Calculated properties

Within r2SCAN meta-GGA, PbFCl-type praseodymium oxychloride (space group P4/nmm, No. 129) (evaluated at temperature T = 600 K) is found to have a median group velocity of heat-carrying phonons along the direction of lowest thermal conductivity of 1.7 km s⁻¹ and a τ_median of heat carriers along the axis of smallest κ of 4.3 ps.

Within r2SCAN meta-GGA, PbMgF6 (space group R-3, No. 148) (evaluated at temperature T = 600 K) is found to have a percentage ratio of third-order to harmonic forces under classical thermal sampling of 29, a 100 × τ_4ph⁻¹/τ_total⁻¹ for heat-carrying modes of 19 and a percentage contribution of tunneling to thermal conductivity of 17.

Within r²SCAN and r²SCAN+rVV10, Sr2ZnSbP (space group Cmc2_1, No. 36) is found to have a clamped-ion dielectric permittivity ε(∞) of 8.68, an ionic dielectric constant ε_ion of 7.01, an index of refraction of 2.95, an optical anisotropy Δn of 0.326, a reflectance R (hν < Eg) of 0.243 and a high-frequency polarizability α∞ of 24.7 Å³ per formula unit.

Ti2Fe4Al3 (space group P-3m1, No. 164) was studied in r2SCAN meta-GGA, where its atomic volume equals 13 Å3/atom.

Ba2Ca2BiSbO (space group I4mm, No. 107) was studied in r²SCAN+rVV10 and r²SCAN (remark: signs depend on the cell's orientation), where its e15 equals 0.01 C/m², its e31 equals -0.05 C/m² and its e33 equals 0.16 C/m².

praseodymium orthotantalate (space group P2_1/c, No. 14) (evaluated at temperature T = 600 K) was studied in r2SCAN meta-GGA, where its phonon thermal conductivity along the a axis equals 1.3 W/(m·K), its LTC along the b-axis equals 1.8 W/(m·K) and its κ_lat (c axis) equals 2.5 W/(m·K).

SrC2O4·H2O (space group P-1, No. 2) was studied in r2SCAN meta-GGA (remark: has imaginary modes), where its most imaginary phonon frequency equals -191 cm-1, its ω_max equals 3807 cm-1 and its highest LO phonon frequency at Γ equals 3807 cm-1.

Ba4TeSe3 (space group Pmmm, No. 47) was studied in r²SCAN + SOC, where its Seebeck coefficient α at 900 K without doping equals -505 μV K⁻¹.